Formula & Space group & System & Functional & Remark & Resistivity of a 5 nm wide square wire at 295 K [uOhm cm] & Resistivity of a 10 nm wide square wire at 295 K [uOhm cm] & Resistivity of a 20 nm wide square wire at 295 K [uOhm cm] \\
\hline
LiRh3 & Imm2 & (110) top surface, current along [001], single crystal with fully diffuse surfaces & r2SCAN + a Boltzmann size-effect model & not checked against measurements; its bulk resistivity comes from a calculation that missed its lab check & 24.8 & 18.2 & 15.0 \\
Lu$_{2}$Ni$_{2}$Al & #71 & (101) top surface, current along [11-1], single crystal with fully diffuse surfaces & r2SCAN + a Boltzmann size-effect model & not checked against measurements; its bulk resistivity comes from a calculation that missed its lab check & 59.9 & 42.6 & 33.9 \\